Calculated properties

## MgZnSe2 (P3m1)
PET-OMAD-S (machine-learned potential) results
elastic modulus C44: 14.33 GPa

## rock-salt PbSe, (110) face, 11.0 Å film
AM05 results
ionisation energy: 4.4 eV